A neutral vacancy on the As sublattice (V(As)) in CaAsP2 (P-1, no. 2) (simulation box of 32 atoms) was studied in r2SCAN, where its greatest distance moved by any host atom equals 0.285 angstrom.